Calculated properties

We ran ωB97X-D3(BJ) on gaseous BMe2Ph⁻ (doublet, anion of: dimethyl(phenyl)borane) (remark: more diffuse functions might bind the anion more) and found that its distance from the B centre to the nearest ligand C atom is 1.512 angstrom, its max. central atom-ligand distance d(B-C) is 1.613 angstrom, its minimum bond angle θ(C–B–C) is 114 degrees and its widest angle at boron between two B–C bonds is 123 degrees.
We ran r²SCAN on unsaturated three-coordinated C with three C back-bonds close to the interface of SiO2 on diamond(111) (0.9 Å into the diamond from interface 1) (remark: one site in one model; shallow levels aren't counted) and found that its stable charge with the Fermi level at the VBM of diamond is 0.00 e and its stable charge with the Fermi level at the CBM of diamond is -1 e.
We ran r²SCAN on a Zn atom (bonded to 4 O; 3.79 Å from the defect) at an O vacancy holding two H (charge +2; as one H on metal and a hydroxyl; the missing O was bonded to 2 In and 2 Zn; nearest metals In at 2.1 Å, Zn at 2.1 Å, Zn at 2.4 Å, In at 2.8 Å and Zn at 3.0 Å) in a-In-Zn-O (cation ratio In:Zn = 1:2) (remark: such values missed their lab check; a learned potential made the glass; the sign means little, as η is near 1) and found that its C_Q (e²qQ/h) of ⁶⁷Zn is -16.1 MHz and its electric-field-gradient (EFG) asymmetry η is 0.93.
When the loss of one H atom from adsorbed CoH(PF3) to the Co/Si-terminated CoSi2(110) surface, leaving Co(PF3)* and H* is calculated with harmonic transition-state theory on RPBE//rev-vdW-DF2, the base-10 logarithm of the forward reaction rate constant in s⁻¹ at 200 °C is 12.6, the base-10 logarithm of the forward reaction rate constant in s⁻¹ at 300 °C is 12.7, the base-10 logarithm of the forward reaction rate constant in s⁻¹ at 400 °C is 12.7 and the log10 of the reverse rate coefficient in s⁻¹ per surface site at 300 °C, for unit coverages of the reacting species is 6.9.
When low-k OSG Si-O scission by HF with H3PO4 (aqueous, cluster model Si(CH3)(OH)2-OSi(OH)3) (3 extra explicit H2O, [preassociated etchant] = 1 M, associative mechanism) is calculated with ωB97M-V/C-PCM//B3LYP-D4 (remark: this method missed its lab check; the change with temperature is unreliable), the base-10 logarithm of the per-bond Eyring rate in s⁻¹ at 80 °C and a pre-associated etchant concentration of 1 mol L⁻¹ is 0.1 and the base-10 logarithm of the per-bond Eyring rate in s⁻¹ at 160 °C and a pre-associated etchant concentration of 1 mol L⁻¹ is 0.0.
When a surface Ti atom (bonded to 5 N, and to In of the adsorbate; 0.1 Å below the adsorbate-free surface's top heavy atom) beside the adsorbed product of the step InMe3 → InMe2* + Me* on clean TiN(100) (surface coverage 0.86 nm⁻²) is calculated with RPBE ΔSCF on r2SCAN+rVV10 geometries (remark: its lab check passed, but had no case like this; the product may have lower forms), the EB(Ti 2p3/2) − EB(substrate Ti 2p3/2) is -0.03 eV.
We ran r2SCAN+rVV10 on the band of the antisymmetric deformation of CH3 bonded to In (4 modes per cell) at the reacting site after the step InMe3 → InMe2* + Me* on bare Ru(0001) surface (cell area 1.0 nm²) (remark: such values missed their lab check in r2SCAN+rVV10; the product may have lower forms) and found that its lowest harmonic normal-mode frequency within the band is 1420 cm⁻¹ and its highest harmonic frequency in the band is 1436 cm⁻¹.
When a normal Ge–Ge bond carrying 2 additional F atoms close to the interface of Ge(001) with nitrided GeO2 (1.1 Å from interface 2 on the Ge side) is calculated with HSE (remark: one site in one model; not checked against measurements), the Eb relative to 2 free F atoms (positive if bound), at fixed charge q = 0 is 6.84 eV, the Eb relative to 2 isolated F atoms (Eb > 0 if bound), EF at the valence band maximum of Ge is 6.84 eV, the energy to remove 2 F atoms to the free-atom limit, Fermi level at the Ge midgap is 6.84 eV and the binding energy of 2 F atoms with respect to free atoms, positive for bound, Fermi level at the Ge conduction-band edge is 6.84 eV.
When an ordered monolayer of the alcohol C4H10O (R-OH → RO* + ½ H2, R = butyl) on pristine Ir(111) (surface density 4.49 molecules per nm², 2 in each cell) is calculated with optB88-vdW on rev-vdW-DF2 geometries (remark: this kind of calculation missed its lab check; such changes were mostly too negative; noisy by about 0.05 eV), the ΔΦ is -1.20 eV.
When a pair made of a F dopant on an O site and a N dopant on an O site in hexagonal La2O3 (charge 0, on the O site with 6 La at 2.73 Å and the O site with 4 La at 2.37 to 2.45 Å, atom: N with 4 La at 2.33 to 2.41 Å and 3 O at 2.97 to 2.99 Å, part of the defect) is calculated with r²SCAN, the ground-state partial charge on nitrogen from Bader analysis is -1.71 e.
When layered hexagonal (held flat) ZnO with In on 12.5% of the cation sites and compensating vacancies on 6.25% of the cation sites (stress-free, one quasi-random Zn39In6O48 cell) is calculated with HSE06 on r2SCAN+rVV10 geometries (remark: not checked against measurements), the ΔE relative to wurtzite is 70.4 meV per formula unit.
We ran GGA-PBEsol on the band of the Si-N stretch of NH2 bonded to Si (2 modes per cell) at the reacting site after the step N-H* + Mo(NtBu)2(NMe2)2 → N-Mo(NtBu)2(NMe2)* + HNMe2 on β-Si3N4(0001) functionalized with NH2 at 6.0/nm² and NH at 6.0/nm² (cell area 1.5 nm²) (remark: not checked against measurements; the product may have lower forms; rough, from few k-points) and found that its integrated IR absorption intensity per cell, summed over both in-plane polarisations is 280 km/mol.